r2SCAN gives Sc4ZrRh in C2/m an elastic constant C11 of 122 GPa, an elastic constant C12 of 53.5 GPa, an elastic constant C13 of 40.7 GPa, an elastic constant C22 of 147 GPa, an elastic constant C23 of 51.3 GPa and an elastic constant C33 of 123 GPa.
r²SCAN+rVV10 predicts that C18H42O2OsP2 in P-1 has an elastic constant C24 of 0.3 GPa, an elastic constant C25 of 0.5 GPa, an elastic constant C26 of -2.1 GPa, an elastic constant C34 of 5.6 GPa, an elastic constant C35 of -1.3 GPa and an elastic constant C36 of -0.1 GPa.
r2SCAN predicts that hexagonal vanadium gallium carbide (V3GaC2) in #194 has an elastic constant C11 of 417 GPa, an elastic constant C12 of 97.8 GPa, an elastic constant C13 of 134 GPa, an elastic constant C33 of 374 GPa and an elastic constant C44 of 161 GPa.
r²SCAN+rVV10 predicts that monoclinic barium lanthanum manganese telluride (BaLaMnTe4) in #11 has an elastic constant C11 of 62.6 GPa, an elastic constant C12 of 20.0 GPa, an elastic constant C13 of 22.2 GPa, an elastic constant C22 of 76.3 GPa, an elastic constant C23 of 19.7 GPa and an elastic constant C33 of 58.7 GPa.
r2SCAN predicts that LiRhGeO4 in Imma has an elastic constant C44 of 103 GPa, an elastic constant C55 of 108 GPa and an elastic constant C66 of 60.4 GPa.
r2SCAN gives TaCo2Al5 in I4/mmm an elastic constant C11 of 313 GPa, an elastic constant C12 of 85.8 GPa, an elastic constant C13 of 97.5 GPa, an elastic constant C33 of 269 GPa, an elastic constant C44 of 124 GPa and an elastic constant C66 of 139 GPa.
r2SCAN gives triclinic CaZrGeO5 in #2 an elastic constant C44 of 68.0 GPa, an elastic constant C55 of 63.9 GPa, an elastic constant C66 of 62.7 GPa, an elastic constant C14 of -2.6 GPa, an elastic constant C15 of 29.6 GPa and an elastic constant C16 of -34.6 GPa.
r2SCAN predicts that monoclinic neodymium pyrosilicate in #14 has an elastic constant C44 of 52.8 GPa, an elastic constant C55 of 41.5 GPa, an elastic constant C66 of 31.0 GPa, an elastic constant C15 of 10.5 GPa, an elastic constant C25 of 15.9 GPa and an elastic constant C35 of 27.4 GPa.
r2SCAN gives rhombohedral Hf2CN in #166 an elastic constant C11 of 530 GPa, an elastic constant C12 of 126 GPa, an elastic constant C13 of 140 GPa, an elastic constant C33 of 502 GPa, an elastic constant C44 of 205 GPa and an elastic constant C14 of 12.5 GPa.
r2SCAN gives monoclinic Ho-Ir compound Ho5Ir2 in #15 an elastic constant C11 of 102 GPa, an elastic constant C12 of 58.0 GPa, an elastic constant C13 of 58.6 GPa, an elastic constant C22 of 105 GPa, an elastic constant C23 of 65.2 GPa and an elastic constant C33 of 112 GPa.
r2SCAN predicts that tetragonal Pt-Au compound PtAu4 in #87 has an elastic constant C16 of -12.1 GPa.
r2SCAN predicts that cubic calcium iridium germanide (Ca3Ir4Ge13) in #223 has an elastic constant C11 of 207 GPa, an elastic constant C12 of 58.6 GPa and an elastic constant C44 of 54.1 GPa.